[optB88-vdW//rev-vdW-DF2] H* + SiI* → Si* + HI* on Mo(110) (remark: not checked against measurements): reaction energy at infinite separation of the adsorbed species = 1.18 eV
[r²SCAN+rVV10] clean Ru(0001) surface, reaction [C7H5O]* + Ru(tmm)(CO)3 → [C7H5O]Ru(tmm)(CO)2* + CO (Ru(tmm)(CO)3 = tricarbonyl(trimethylenemethane)ruthenium) at a full inhibitor layer of benzaldehyde (bound by benzaldehyde → C7H5O* + ½ H2; 2.5 per nm²), surface cell area 1.57 nm² (remark: not checked against measurements): reaction energy from the separated reactants to the adsorbed products = 0.52 eV, overall energy change of reaction from isolated reactants to isolated products = 0.72 eV